Simulation summary

We ran PBE0-D3(BJ)//ωB97X-D3(BJ) on the gas-phase dissociative electron attachment e⁻ + ZnEt(CF3) → Zn(CF3)⁻ + C2H5 (remark: not checked against measurements) and found that its minimum energy thermochemically required for the reaction at 0 K is 1.12 eV.
When an In atom (neighbours O at 2.05, 2.11, 2.15, 2.23, 2.30 and 2.62 Å; nearest metal Ga at 3.18 Å; 4.9 Å from the defect) at an O vacancy (charge +1; the missing O was bonded to 3 In and 1 Zn; nearest metals In at 2.2 Å, In at 2.3 Å, Zn at 2.6 Å, In at 2.6 Å and Ga at 3.3 Å) in amorphous mixed oxide of indium, gallium and zinc in the atomic proportions 4:1:1 is calculated with r2SCAN (remark: a learned potential made the glass; it may ionize in a larger cell; this form is never the stable one in HSE06), the s-like net spin within the atom's PAW radius is 0.004 electrons, the p spin population ρp inside the atom's PAW sphere is 0.001 electrons and the d-orbital spin population in the atom's PAW sphere is 0.000 electrons.